First-principles data

r²SCAN predicts that interstitial N diffusion in AlV2C in P63/mmc, No. 194 (remark: not checked against measurements) has a migration energy Em within the (001) plane excluding ZPE of 2.04 eV and a ZPE-corrected diffusion barrier in the (001) plane of 2.01 eV.